{"formula": "BaMgCd", "sg": "P6̄m2, hexagonal", "case": "on the lattice of BaMgAg", "xc": "DFT-r2SCAN", "average nearest-neighbor distance [Å]": 3.130, "mean Cd-site bond distance (CN = 3) [Å]": 2.841}
{"formula": "SrPbV2O8", "sg": "P-3", "case": "on the lattice of SrGeV2O8", "xc": "DFT-r2SCAN", "average nearest-neighbor distance [Å]": 1.800, "mean Pb-site bond distance (CN = 6) [Å]": 2.111}
{"formula": "BaV₂As₂O₁₁", "sg": "R3̄m, rhombohedral", "case": "on the lattice of BaTa2As2O11", "xc": "DFT-HSE06", "average nearest-neighbor distance [Å]": 1.813, "mean V-site bond distance (CN = 6) [Å]": 1.885}
{"formula": "Hg₄STe₃", "sg": "Cm, monoclinic", "xc": "DFT-r2SCAN", "remark": "doubtful: two programs disagree under PBEsol", "average nearest-neighbor distance [Å]": 2.699, "length of lattice vector a [Å]": 15.06}